First-principles data

| Crystal | Space group | System | Functional | Remark | Result |
|---|---|---|---|---|---|
| TiMnRuSn | F-43m | (110) surface, 4.3 Å film | DFT (LDA) | - | density of states N(E) averaged over approximately E_F ± 0.2 eV 1.036 states/eV per atom; electron spin polarization in an energy window around E_F -55.01 %; maximum site-projected spin moment 2.564 μ_B |
| CrRh | P4/mmm | - | DFT-r2SCAN | - | density of states N(E) averaged over approximately E_F ± 0.2 eV 0.766 states/eV per atom; average Fermi velocity 4.696 10⁵ m/s |
| V5Cr4 | I4/mmm | - | DFT (LDA) | - | density of states N(E) averaged over approximately E_F ± 0.2 eV 0.960 states/eV per atom |
| Fe2Pt2Ni5 | C2/m | (001) surface plane, 6.2-Å-thick slab | DFT-r2SCAN | - | density of states N(E) averaged over approximately E_F ± 0.2 eV 0.889 states/eV per atom; electron spin polarization in an energy window around E_F -69.12 %; maximum site-projected spin moment 3.269 μ_B |
| Sr2RhGa | R3m | (11-20) surface plane, 4.3-Å-thick slab | DFT-HSE06 | doubtful | density of states N(E) averaged over approximately E_F ± 0.2 eV 0.593 states/eV per atom |
| La5FeAg2 | Pbam | (010) surface, 12.2 Å film | HISS+SOC | - | density of states N(E) averaged over approximately E_F ± 0.2 eV 0.727 states/eV per atom |
| Ba2MgSn6 | P-3m1 | (11-20) surface, 13.9 Å film | DFT-r2SCAN | - | density of states N(E) averaged over approximately E_F ± 0.2 eV 0.395 states/eV per atom |
| Sr2Ir | - | (110) film, about 8 Å thick, with Pt for the outermost Ir | rev-vdW-DF2 | doubtful | density of states N(E) averaged over approximately E_F ± 0.2 eV 0.606 states/eV per atom |
| SrPd2Au4 | I4/mmm | (100) surface, 3.5 Å film | DFT-PBEsol | - | density of states N(E) averaged over approximately E_F ± 0.2 eV 0.814 states/eV per atom |
| Ir2Rh | - | (001) surface slab, thickness ≈ 11 Å, Ag substituted for the outermost Rh | DFT-PBEsol | - | density of states N(E) averaged over approximately E_F ± 0.2 eV 1.293 states/eV per atom |
| Ca3Cu2Al7 | C2/m | (100) surface plane, 13.5-Å-thick slab | DFT-PBEsol | - | density of states N(E) averaged over approximately E_F ± 0.2 eV 0.474 states/eV per atom |
| ScNbC2 | P63/mmc | (11-20) surface, 4.8 Å film | r²SCAN+rVV10 | - | density of states N(E) averaged over approximately E_F ± 0.2 eV 0.479 states/eV per atom |